First-principles data

1. abstraction reaction Zn(C2H5)2 + OH → Zn(CH3CH)(C2H5) + H2O in the gas phase: ωB97X-D3(BJ) Hirshfeld charge of Zn in the first product 0.45 e, O-H bond length in the second product (bond formed by the reaction) 0.96 Å, Mayer bond order of the second product's new oxygen–hydrogen bond 1.00, Hirshfeld atomic charge of O in the second reaction product -0.33 e